First-principles data

When MoCl5 adsorbed on a full inhibitor layer of butanethiol (bound by BuSH + OH* → C4H9S* + H2O; 3.0 per nm²) on hydroxylated m-ZrO2(-111) with 4.5 bridging OH/nm² (1.33 nm² surface unit cell) is calculated with r2SCAN+rVV10, the shortest distance from the molecule's Cl to the surface's Zr is 2.73 Å, the shortest distance from the molecule's Mo to an inhibitor's S is 2.34 Å, the height of the precursor's Mo above the undisturbed layer's top heavy atom is -2.3 Å and the net Bader charge of the adsorbed molecule is -0.55 e.